Task: estimate the transition-state theory on r2SCAN+rVV10 result for the reaction MoF6 → MoF6* (between the inhibitors) at a full inhibitor layer of butanal (bound by butanal → C4H7O* + ½ H2; 5.9 per nm²), less one molecule per cell, on clean Mo(110) (1.54 nm² cell, gas at 10 Pa) (remark: not checked against measurements; from a constrained structure, not a true saddle; other bonds change too; the adsorbed precursor is ionized, so this holds only at about one per cell; the top may be a constrained point on the way into the layer; with estimated vibrations).
Answer: log10 of the net rate per site in s⁻¹, ignoring competing reactions (250 °C) 4.2, log10 of the net rate per site in s⁻¹, ignoring competing reactions (400 °C) 4.1 and log10 of the net rate per site in s⁻¹, ignoring competing reactions (550 °C) 4.1

Task: estimate the transition-state theory on rev-vdW-DF2//r2SCAN+rVV10 result for the reaction HfCp2Me2 → HfC11H13* + CH3* (HfCp2Me2 = bis(cyclopentadienyl)dimethylhafnium) at a full inhibitor layer of acetylacetone (enol) (bound by Hacac → C5H7O2* + ½ H2; 2.7 per nm²), less one molecule per cell, on bare Cu(111) (1.48 nm² cell, gas at 10 Pa) (remark: not checked against measurements; a lower path may exist; from a constrained structure, not a true saddle; the inhibitors move aside, over an unknown barrier; the product can fall back, so it assumes a further step that takes 1 s; with estimated vibrations).
Answer: log10 of the net rate per site in s⁻¹, ignoring competing reactions (150 °C) -11.7, log10 of the net rate per site in s⁻¹, ignoring competing reactions (250 °C) -12.2 and log10 of the net rate per site in s⁻¹, ignoring competing reactions (350 °C) -12.5